First-principles data

PBE run on tetragonal CdPbAs₂ (#115), at 8 GPa finished: electronic DOS in a window of about ±0.2 eV centered on the Fermi energy = 0.111 states/eV per atom
RPBE run on WPt₂O₆, two-dimensional crystal finished: electronic DOS in a window of about ±0.2 eV centered on the Fermi energy = 0.830 states/eV per atom
PBE+rVV10L run on rhombohedral Mo₂NbW₂C₅ (#166), at 10 GPa finished: electronic DOS in a window of about ±0.2 eV centered on the Fermi energy = 0.521 states/eV per atom
LDA run on rhombohedral Ti₂O₃ (titanium(III) oxide) (#167), on the lattice of In2O3 (remark: doubtful) finished: electronic DOS in a window of about ±0.2 eV centered on the Fermi energy = 0.172 states/eV per atom